Computed values

a-InGaO (In:Ga = 1:5), O atom (bonded to 3 Ga; 2.65 Å from the defect) at an O vacancy holding two H (charge +2; as one H on metal and a hydroxyl; the missing O was bonded to 1 In and 3 Ga; nearest metals Ga at 1.9 Å, Ga at 2.2 Å, Ga at 2.3 Å, In at 2.5 Å and Ga at 3.6 Å) / HSE06 on r2SCAN geometries (remark: such values missed their lab check; a learned potential made the glass) / ¹⁷O quadrupolar coupling constant C_Q: 5.76 MHz
reduced-density amorphous InGaZnO₄ (ρ = 5.53 g cm⁻³), O atom (bonded to 1 Ga and 2 Zn; to 1 Ga and 3 Zn without the defect; 2.96 Å from the defect) at interstitial H (charge -1; as a hydroxyl; nearest metals Ga at 2.3 Å, Zn at 2.4 Å, Zn at 2.7 Å, Ga at 2.8 Å and In at 2.9 Å) / HSE06 on r2SCAN geometries (remark: such values missed their lab check; a learned potential made the glass; metals trap two of the electrons, and in HSE06 such forms are almost never as stable as charge +1) / ¹⁷O quadrupolar coupling constant C_Q: 4.86 MHz
amorphous oxide with a metal composition of In:Ga:Zn = 1:2:1, O atom (bonded to 1 Ga and 2 Zn; 3.64 Å from the defect) at an O vacancy (charge 0; the missing O was bonded to 1 In, 2 Ga and 1 Zn; nearest metals In at 1.4 Å, Ga at 1.8 Å, Zn at 2.5 Å, Ga at 2.5 Å and Ga at 3.5 Å) / LAK on r2SCAN geometries (remark: such values missed their lab check; a learned potential made the glass) / ¹⁷O quadrupolar coupling constant C_Q: 5.15 MHz
amorphous oxide with a metal composition of In:Ga:Zn = 2:2:1, O atom (bonded to 3 In and 1 Zn at 2.02 to 2.28 Å), defect-free, melt-quenched sample 7 / r²SCAN (remark: such values missed their lab check; a learned potential made the glass) / ¹⁷O quadrupolar coupling constant C_Q: -2.10 MHz / η (EFG): 0.61
amorphous oxide with a metal composition of In:Ga:Zn = 1:1:2, O atom (bonded to 1 In, 1 Ga and 1 Zn; 2.61 Å from the defect) at interstitial H (charge -1; as a hydroxyl; nearest metals Ga at 2.4 Å, In at 2.6 Å, Zn at 2.9 Å, Ga at 3.1 Å and Ga at 3.3 Å) / LAK on r2SCAN geometries (remark: such values missed their lab check; a learned potential made the glass; metals trap two of the electrons, and in HSE06 such forms are almost never as stable as charge +1; includes a lasting rearrangement of the glass; the sign means little, as η is near 1) / ¹⁷O quadrupolar coupling constant C_Q: 4.19 MHz
a-InGaO (In:Ga = 3:1), O atom (bonded to 3 In and 1 Ga; 3.33 Å from the defect) at an O vacancy holding one H (charge +1; as H on metal; the missing O was bonded to 3 In and 1 Ga; nearest metals In at 2.0 Å, In at 2.2 Å, In at 2.3 Å, Ga at 2.9 Å and In at 3.7 Å) / LAK on r2SCAN geometries (remark: such values missed their lab check; a learned potential made the glass; the sign means little, as η is near 1) / ¹⁷O quadrupolar coupling constant C_Q: 1.68 MHz
amorphous oxide with a metal composition of In:Ga:Zn = 2:1:2, O atom (bonded to 1 In and 2 Zn; 3.56 Å from the defect) at an O vacancy holding one H (charge -1; as H on metal; the missing O was bonded to 1 In, 1 Ga and 1 Zn; nearest metals Ga at 1.8 Å, Zn at 2.0 Å, In at 2.5 Å, Zn at 3.0 Å and Zn at 3.3 Å) / LAK on r2SCAN geometries (remark: such values missed their lab check; a learned potential made the glass; it may ionize in a larger cell; metals trap two of the electrons, and in HSE06 such forms are almost never as stable as charge +1; includes a lasting rearrangement of the glass) / ¹⁷O quadrupolar coupling constant C_Q: 4.60 MHz
amorphous oxide with a metal composition of In:Ga:Zn = 2:1:1, O atom (bonded to 2 In and 1 Ga; 1.73 Å from the defect) at interstitial H (charge +1; as a hydroxyl; nearest metals Zn at 2.5 Å, In at 2.5 Å, In at 2.6 Å, Ga at 2.7 Å and In at 3.1 Å) / LAK on r2SCAN geometries (remark: such values missed their lab check; a learned potential made the glass) / ¹⁷O quadrupolar coupling constant C_Q: 4.13 MHz
amorphous oxide with a metal composition of In:Ga:Zn = 5:1:6, O atom (bonded to 3 Zn; 3.59 Å from the defect) at interstitial H (charge -1; as H on metal; nearest metals Zn at 1.7 Å, Zn at 1.8 Å, Zn at 2.7 Å, Zn at 3.1 Å and Zn at 3.2 Å) / LAK on r2SCAN geometries (remark: such values missed their lab check; a learned potential made the glass; usually not the lowest form at this charge) / ¹⁷O quadrupolar coupling constant C_Q: 4.04 MHz
amorphous oxide with a metal composition of In:Ga:Zn = 10:1:1, O atom (bonded to 3 In and 1 Zn; 1.89 Å from the defect) at interstitial H (charge -1; as a hydroxyl; nearest metals Zn at 2.3 Å, Ga at 2.4 Å, In at 2.6 Å, In at 2.6 Å and In at 2.9 Å) / r²SCAN (remark: such values missed their lab check; a learned potential made the glass; it may ionize in a larger cell; metals trap two of the electrons, and in HSE06 such forms are almost never as stable as charge +1; includes a lasting rearrangement of the glass) / ¹⁷O quadrupolar coupling constant C_Q: 1.57 MHz / η (EFG): 0.23
amorphous oxide with a metal composition of In:Ga:Zn = 1:1:4, O atom (bonded to 1 In, 1 Ga and 1 Zn at 1.86 to 2.09 Å), defect-free, melt-quenched sample 2 / HSE06 on r2SCAN geometries (remark: such values missed their lab check; a learned potential made the glass) / ¹⁷O quadrupolar coupling constant C_Q: -4.06 MHz
a-InGaO (In:Ga = 1:1), O atom (bonded to 1 In and 2 Ga; 2.76 Å from the defect) at interstitial H (charge +1; as a hydroxyl; nearest metals Ga at 2.4 Å, In at 2.6 Å, In at 2.6 Å, In at 2.9 Å and In at 3.2 Å) / r²SCAN (remark: such values missed their lab check; a learned potential made the glass) / ¹⁷O quadrupolar coupling constant C_Q: 5.48 MHz / η (EFG): 0.62
amorphous oxide with a metal composition of In:Ga:Zn = 1:3:2, O atom (bonded to 2 In and 1 Ga at 1.82 to 2.09 Å), defect-free, melt-quenched sample 3 / HSE06 on r2SCAN geometries (remark: such values missed their lab check; a learned potential made the glass) / ¹⁷O quadrupolar coupling constant C_Q: 4.57 MHz
a-InZnO (In:Zn = 1:1), O atom (bonded to 3 In and 1 Zn; 3.02 Å from the defect) at interstitial H (charge -1; as a hydroxyl; nearest metals In at 2.6 Å, In at 2.7 Å, In at 2.7 Å, Zn at 2.9 Å and Zn at 3.1 Å) / r²SCAN (remark: such values missed their lab check; a learned potential made the glass; metals trap two of the electrons, and in HSE06 such forms are almost never as stable as charge +1; includes a lasting rearrangement of the glass) / ¹⁷O quadrupolar coupling constant C_Q: -1.92 MHz / η (EFG): 0.55
In₂O₃ in the amorphous state, O atom (bonded to 4 In; 3.88 Å from the defect) (the lower in coupling of 2 such) at interstitial H (charge -1; as a hydroxyl; nearest metals In at 2.6 Å, In at 2.7 Å, In at 2.8 Å, In at 2.9 Å and In at 3.0 Å) / LAK on r2SCAN geometries (remark: such values missed their lab check; a learned potential made the glass; metals trap two of the electrons, and in HSE06 such forms are almost never as stable as charge +1; includes a lasting rearrangement of the glass) / ¹⁷O quadrupolar coupling constant C_Q: -2.91 MHz
amorphous Ga2O3, O atom (bonded to 3 Ga; 3.60 Å from the defect) at an O vacancy (charge +2; the missing O was bonded to 3 Ga; nearest metals Ga at 2.4 Å, Ga at 2.4 Å, Ga at 3.0 Å, Ga at 3.2 Å and Ga at 3.5 Å) / r²SCAN (remark: such values missed their lab check; a learned potential made the glass; includes a lasting rearrangement of the glass) / ¹⁷O quadrupolar coupling constant C_Q: 5.97 MHz / η (EFG): 0.41